Task: estimate the HSE06 with spin–orbit coupling result for holes in NH4AsO2 (P21/c).
Answer: maximum PF/τ at 300 K 13 ×10¹⁰ W/(m K² s), maximum PF/τ at 600 K 23 ×10¹⁰ W/(m K² s) and maximum PF/τ at 900 K 28 ×10¹⁰ W/(m K² s)

Task: estimate the r²SCAN with spin–orbit coupling result for valence-band holes in Pd2Ni2Ti2ZrAs4 (Pm) (remark: The undoped crystal's own electrons and holes change the coefficient by 10 μV/K or more up to 10²⁰ per cm³ at 300 K, up to 10²¹ at 600 K and up to 10²¹ at 900 K, and the second set's often at heavier doping and lower temperature too. Those values, of which some even have their sign reversed, hang on the overlap, and on giving electrons and holes the same relaxation time. r2SCAN can close a real gap).
Answer: maximum PF/τ at 300 K 3.0 ×10¹⁰ W/(m K² s), maximum PF/τ at 600 K 4.3 ×10¹⁰ W/(m K² s) and maximum PF/τ at 900 K 3.3 ×10¹⁰ W/(m K² s)

Q: What does HSE06 with spin–orbit coupling give for conduction-band electrons in ordered CuIn0.5Al0.5Te2 (I-4)?
A: The maximum PF/τ at 300 K is 6.9 ×10¹⁰ W/(m K² s), the maximum PF/τ at 600 K is 21 ×10¹⁰ W/(m K² s) and the maximum PF/τ at 900 K is 37 ×10¹⁰ W/(m K² s).

Task: estimate the r²SCAN with spin–orbit coupling result for conduction-band electrons in ordered Ba0.5Sr0.5CuSeF (P4mm).
Answer: largest ratio of power factor to scattering time at 300 K with a thermopower of at least 100 μV/K in magnitude 4.8 ×10¹⁰ W/(m K² s)

Task: estimate the r²SCAN with spin–orbit coupling result for electrons in La5Pb3P (P63/mcm) (remark: The undoped crystal's own electrons and holes change the coefficient by 10 μV/K or more up to 10²⁰ per cm³ at 300 K, up to 10²¹ at 600 K and up to 10²¹ at 900 K, and the second set's often at heavier doping and lower temperature too. Those values hang on the gap, and on giving electrons and holes the same relaxation time. r2SCAN can close a real gap. HSE06 gives these bands no gap).
Answer: maximum PF/τ at 300 K 9.8 ×10¹⁰ W/(m K² s), maximum PF/τ at 600 K 11 ×10¹⁰ W/(m K² s) and maximum PF/τ at 900 K 11 ×10¹⁰ W/(m K² s)

Q: What does HSE06 with spin–orbit coupling give for conduction-band electrons in SnAu3P7 (P21/m)?
A: The maximum PF/τ at 300 K is 5.6 ×10¹⁰ W/(m K² s), the maximum PF/τ at 600 K is 16 ×10¹⁰ W/(m K² s) and the maximum PF/τ at 900 K is 29 ×10¹⁰ W/(m K² s).

Task: estimate the HSE06 with spin–orbit coupling result for valence-band holes in NbBaO3 (P63/mmc).
Answer: maximum PF/τ at 300 K 11 ×10¹⁰ W/(m K² s), maximum PF/τ at 600 K 25 ×10¹⁰ W/(m K² s) and maximum PF/τ at 900 K 37 ×10¹⁰ W/(m K² s)

Task: estimate the HSE06 with spin–orbit coupling result for holes in Ca6ZrS8 (Fm-3m).
Answer: largest ratio of power factor to scattering time at 300 K with a thermopower of at least 100 μV/K in magnitude 9.0 ×10¹⁰ W/(m K² s)